Computed values

Q: What does r2SCAN+rVV10 on r2SCAN geometries give for the recoil ejection of HfF2 from the surface of (-111) surface of monoclinic HfO2, originally clean, then F-substituted (O replaced by 2 F, 10.7 per nm²) (surface-normal impulse toward the vacuum on all of HfF2, linked to the slab by 4 Hf–F bonds, its Hf located 1.63 Å below the uppermost atom, 1.31 nm² cell at 0 K) (remark: not checked against measurements)?
A: The ΔE for removal of neutral HfF2 to infinity (all atoms frozen) is 16.02 eV.